{"formula": "amorphous In-Ga-O with In:Ga = 1:5", "case": "Ga atom (bonded to 4 O; 2.05 Å from the defect) at an O vacancy (charge 0; the missing O was bonded to 1 In and 2 Ga; nearest metals Ga at 1.6 Å, Ga at 2.1 Å, In at 2.2 Å, Ga at 3.0 Å and Ga at 3.3 Å)", "xc": "r2SCAN", "remark": "such values missed their lab check; a learned potential made the glass", "quadrupole coupling C_Q of ⁷¹Ga [MHz]": 16.6, "field-gradient asymmetry η": 0.73}
{"formula": "amorphous Ga-Zn-O with Ga:Zn = 1:2", "case": "Ga atom (bonded to 4 O at 1.84 to 1.92 Å), non-defective cell, melt-quench realization 3", "xc": "r2SCAN", "remark": "such values missed their lab check; a learned potential made the glass", "quadrupole coupling C_Q of ⁷¹Ga [MHz]": 13.0, "field-gradient asymmetry η": 0.72}
{"formula": "amorphous indium gallium zinc oxide with an atomic ratio of In:Ga:Zn = 1:2:1", "case": "Ga atom (bonded to 5 O; to 4 O without the defect; 2.64 Å from the defect) at interstitial H (charge -1; as a hydroxyl; nearest metals Zn at 2.5 Å, Ga at 2.5 Å, Ga at 2.6 Å, Zn at 2.9 Å and Ga at 3.1 Å)", "xc": "HSE06 on r2SCAN geometries", "remark": "such values missed their lab check; a learned potential made the glass; it may ionize in a larger cell; metals trap two of the electrons, and in HSE06 such forms are almost never as stable as charge +1; includes a lasting rearrangement of the glass", "quadrupole coupling C_Q of ⁷¹Ga [MHz]": 8.2}
{"formula": "amorphous In-Ga-O with In:Ga = 1:2", "case": "Ga atom (bonded to 5 O; 3.53 Å from the defect) at interstitial H (charge +1; as a hydroxyl; nearest metals Ga at 2.4 Å, In at 2.6 Å, Ga at 3.1 Å, Ga at 3.2 Å and In at 3.2 Å)", "xc": "HSE06 on r2SCAN geometries", "remark": "such values missed their lab check; a learned potential made the glass; includes a lasting rearrangement of the glass", "quadrupole coupling C_Q of ⁷¹Ga [MHz]": -11.1}
{"formula": "amorphous Ga-Zn-O with Ga:Zn = 2:1", "case": "Ga atom (bonded to 4 O; 3.39 Å from the defect) at interstitial H (charge -1; as a hydroxyl; nearest metals Zn at 2.3 Å, Ga at 2.5 Å, Ga at 3.1 Å, Zn at 3.4 Å and Ga at 3.4 Å)", "xc": "r2SCAN", "remark": "such values missed their lab check; a learned potential made the glass; metals trap two of the electrons", "quadrupole coupling C_Q of ⁷¹Ga [MHz]": -16.5, "field-gradient asymmetry η": 0.78}
{"formula": "amorphous Ga-Zn-O with Ga:Zn = 1:5", "case": "Ga atom (bonded to 4 O; 3.68 Å from the defect) at an O vacancy holding one H (charge -1; as H on metal; the missing O was bonded to 1 Ga and 3 Zn; nearest metals Ga at 1.6 Å, Zn at 1.8 Å, Zn at 2.1 Å, Zn at 2.7 Å and Ga at 3.2 Å)", "xc": "LAK on r2SCAN geometries", "remark": "such values missed their lab check; a learned potential made the glass; metals trap two of the electrons, and in HSE06 such forms are almost never as stable as charge +1", "quadrupole coupling C_Q of ⁷¹Ga [MHz]": -11.3}
{"formula": "a-Ga2O3", "case": "Ga atom (bonded to 4 O; 3.73 Å from the defect) at an O vacancy with one H 3.0 Å away (charge -1; as H on metal; the missing O was bonded to 3 Ga; the metals nearest to the vacant site are Ga at 1.5 Å, Ga at 1.8 Å, Ga at 2.3 Å, Ga at 3.2 Å and Ga at 3.5 Å)", "xc": "r2SCAN", "remark": "such values missed their lab check; a learned potential made the glass; metals trap two of the electrons", "quadrupole coupling C_Q of ⁷¹Ga [MHz]": -22.5, "field-gradient asymmetry η": 0.27}
{"formula": "amorphous indium gallium zinc oxide with an atomic ratio of In:Ga:Zn = 1:4:1", "case": "Ga atom (bonded to 4 O; 2.67 Å from the defect) at interstitial H (charge +1; as a hydroxyl; nearest metals Zn at 2.5 Å, Ga at 2.5 Å, Ga at 2.6 Å, Zn at 2.6 Å and Ga at 2.7 Å)", "xc": "HSE06 on r2SCAN geometries", "remark": "such values missed their lab check; a learned potential made the glass", "quadrupole coupling C_Q of ⁷¹Ga [MHz]": 7.4}